crystal; symmetry; system; functional; remark; vacuum work function [eV]
(001) orthorhombic MoPt2 surface; No. 71; film thickness 4.1 Å; DFT-PBEsol; -; 5.72
(0001) rhombohedral Pd6Ga8Al surface; No. 148; film thickness 10.3 Å; BLYP; -; 3.96
(001) orthorhombic CuPSe surface; No. 62; film thickness 10.7 Å; r2SCAN-L; -; 5.11
(010) orthorhombic CoNiAs surface; No. 62; film thickness 5.2 Å; DFT (LDA); -; 4.66
(100) orthorhombic Y3Ni2Si2 surface; No. 71; film thickness 6.0 Å; DFT-HSE06; -; 3.39
(10-10) hexagonal Sr2Cu3Al6 surface; No. 189; film thickness 13.4 Å; r2SCAN+D3(BJ)-ATM; -; 2.96
NiTa2S6; C2/m; sheet, 2 layers; BEEF-vdW; -; 5.83
(101) tetragonal Hf5MoRu4 surface; No. 123; film thickness 6.3 Å; r2SCAN+SOC; -; 3.75
(110) tetragonal CoPt2Cu surface; No. 123; film thickness 3.8 Å; DFT (LDA); -; 5.36
rhombohedral ZnIn2S4 (indium zinc sulfide); No. 160; sheet, layer count 1; vdW-DF3-opt2; doubtful; 4.54
Zr6VGa2; -; (10-10) film, about 13 Å thick, orientation given in the ordered crystal's axes, with aluminum in place of the outermost gallium; DFT-HSE06; doubtful; 3.76
Sc5IrNi4; P4/mmm; (101) surface, 9.2 Å film; vdW-DF3-opt2; -; 3.89